Calculated properties

crystal, method, remark, log10 of the forward rate constant in s⁻¹ (200 °C), log10 of the forward rate constant in s⁻¹ (300 °C), log10 of the forward rate constant in s⁻¹ (400 °C), "log10 of the backward rate constant in s⁻¹ (300 °C, per site at unit coverages)"
elementary step CH₃CHCHC* + * → CH₂CHCHC* + H* on Ru(101̄1), harmonic transition-state theory on r2SCAN+rVV10//rev-vdW-DF2, the same calculation in rev-vdW-DF2 missed its lab check on barriers, 10.7, 11.0, 11.2, 4.1
elementary step SiHF* + * → SiF* + H* on Rh(211), harmonic transition-state theory on optB88-vdW//rev-vdW-DF2, the same calculation in rev-vdW-DF2 missed its lab check on barriers, 11.0, 11.3, 11.5, 0.7
elementary step HCO* + * → CH* + O* on Mo(321), harmonic transition-state theory on r2SCAN+rVV10//rev-vdW-DF2, the same calculation in rev-vdW-DF2 missed its lab check on barriers, 10.6, 11.0, 11.3, -4.5
elementary step CCHCH(O)CHC* + * → CCHCHCHC* + O* on Ir(111), harmonic transition-state theory on rev-vdW-DF2, this method missed its lab check on barriers, 7.8, 8.8, 9.5, 1.1